With r2SCAN+rVV10, we obtain for Ca2Sn3Si3O11 [No. 174] a total magnetic moment per atom of 0.00 Bohr magnetons per atom.
Calculations on HoSc2Mn9 [No. 166] with r2SCAN meta-GGA (remark: 4f moments left out) yield a total magnetic moment per atom of 0.00 Bohr magnetons per atom.
With r2SCAN+D4, we obtain for BiAsO3 [No. 11] a total magnetic moment per atom of 0.00 Bohr magnetons per atom.
With HSE06+D3, we obtain for BaCu2O4 [No. 65] a total magnetic moment per atom of 0.00 Bohr magnetons per atom.
With r2SCAN meta-GGA, we obtain for Ba3Hf2O7 [I4/mmm] a total magnetic moment per atom of 0.00 Bohr magnetons per atom.
Calculations on Li3UO3N [No. 12] with r2SCAN meta-GGA yield a total magnetic moment per atom of 0.00 Bohr magnetons per atom.
With r2SCAN meta-GGA, we obtain for AgMn4O8 [No. 10] a total magnetic moment per atom of 0.08 Bohr magnetons per atom.
Calculations on Zr3Ta2Sn3 [P63/mcm] with r2SCAN meta-GGA yield a total magnetic moment per atom of 0.00 Bohr magnetons per atom.
With r2SCAN meta-GGA, we obtain for zinc-blende AlSb a total magnetic moment per atom of 0.00 Bohr magnetons per atom.
With r2SCAN+U, we obtain for InMoO2 [No. 166] a total magnetic moment per atom of 0.00 Bohr magnetons per atom.
Calculations on PbCu2GeS4 [No. 121] with HSE06 hybrid DFT yield a total magnetic moment per atom of 0.00 Bohr magnetons per atom.
With HSE06+D3, we obtain for GaH2P3O10·2H2O [No. 13] a total magnetic moment per atom of 0.00 Bohr magnetons per atom.
Calculations on Cu2ZnSnSe2S2 [No. 42] with HSE06 hybrid DFT yield a total magnetic moment per atom of 0.00 Bohr magnetons per atom.
With r2SCAN meta-GGA, we obtain for Ni3P2 [No. 12] a total magnetic moment per atom of 0.00 Bohr magnetons per atom.
With r2SCAN meta-GGA, we obtain for Sc3N2S [No. 194] a total magnetic moment per atom of 0.00 Bohr magnetons per atom.
Calculations on Ca7Ti3Ta5N15 [No. 10] with r2SCAN meta-GGA yield a total magnetic moment per atom of 0.00 Bohr magnetons per atom.
With r2SCAN meta-GGA, we obtain for Li2ZrBi2 [No. 164] a total magnetic moment per atom of 0.00 Bohr magnetons per atom.
With DFT (PBEsol), we obtain for Ti2O2N [No. 12] a total magnetic moment per atom of 0.00 Bohr magnetons per atom.
Calculations on BaRe4Si4 [I4/m] with r2SCAN meta-GGA yield a total magnetic moment per atom of 0.00 Bohr magnetons per atom.
Calculations on Ga3N2O2F11 [No. 15] with r2SCANh yield a total magnetic moment per atom of 0.00 Bohr magnetons per atom.
Calculations on LiSr2Al(CN2)4 [No. 60] with r2SCANh yield a total magnetic moment per atom of 0.00 Bohr magnetons per atom.
With r2SCAN meta-GGA, we obtain for Hf3RuOs2 [Cmmm] a total magnetic moment per atom of 0.00 Bohr magnetons per atom.
With r2SCAN meta-GGA, we obtain for CoBeP [Pnma] a total magnetic moment per atom of 0.00 Bohr magnetons per atom.
Calculations on Mo3C2 [R-3m] with r2SCAN meta-GGA yield a total magnetic moment per atom of 0.00 Bohr magnetons per atom.
With r2SCAN meta-GGA, we obtain for CrMn4Cu2Al5Si6 [No. 99] a total magnetic moment per atom of 0.00 Bohr magnetons per atom.
Calculations on alpha-Cs2CdI4 [No. 11] with r2SCAN+rVV10 yield a total magnetic moment per atom of 0.00 Bohr magnetons per atom.
With HSE06 hybrid DFT, we obtain for Cd5Zn19O24 [No. 25] a total magnetic moment per atom of 0.00 Bohr magnetons per atom.
Calculations on Bi3Ti3O11 [No. 201] with r2SCAN meta-GGA yield a total magnetic moment per atom of 0.00 Bohr magnetons per atom.
With r2SCAN+U, we obtain for NiTa2O6 [No. 136] a total magnetic moment per atom of 0.00 Bohr magnetons per atom.
Calculations on KTlIn2TeSe3 [No. 15] with r2SCAN+rVV10 yield a total magnetic moment per atom of 0.00 Bohr magnetons per atom.
Calculations on CuAuSc2S4 [No. 26] with r2SCANh yield a total magnetic moment per atom of 0.00 Bohr magnetons per atom.
With r2SCAN meta-GGA, we obtain for Cs2Sn2Te3 [No. 199] a total magnetic moment per atom of 0.00 Bohr magnetons per atom.